Calculated properties

We ran r2SCAN+rVV10 on CoMnO₃(OH) in Pm and found that its shear modulus μ is 146 GPa and its Young's modulus is 358 GPa.

We ran a fit to the RPA's screening (on r2SCAN's bands) on BiMg₂GaS₅ in P3m1 and found that its range-separation parameter μ is 1.23 Å⁻¹.

When LiRhZr₂S₆ in R-3 is calculated with r2SCAN, the magnetic moment is 0.00 μB/atom.

When magnesium indium selenide in P2₁/m is calculated with r2SCAN+rVV10, the volume per atom is 27.4 A^3/atom.

We ran PBE on TlSr₂I₅ in I4cm and found that its volume per atom is 41.5 A^3/atom.

When Zn₂PdO₃ in P2/m is calculated with PBE, the magnetic moment is 0.00 μB/atom.

When Li₅Mn₃Al₂O₁₀ in P-1 is calculated with PBE, the calculated bandgap energy is 1.28 eV.

When Na₄VO₄F in P2₁ is calculated with r2SCAN, the magnetic moment is 0.00 μB/atom.

We ran PBEsol+DMFT at 600 K on KDy₂NiO₅ in Pnma (double counting: following, kelvin: 600) (remark: 4f levels left out) and found that its proportion of states on the magnetic ions at that gap's poorer edge is 40 %.

We ran r2SCAN+D4 on ClF·HF in P21 and found that its volume per atom is 18.6 A^3/atom.

We ran PBE on CsCuZrS₃ in Cmcm and found that its volume per atom is 24.5 A^3/atom.

We ran HSE06 on TlTaF6 in R-3m and found that its calculated direct band gap is 7.00 eV, its mass density is 5.57 g/cm3 and its signed distance to the hull of all other phases (positive above) is 9 meV atom⁻¹.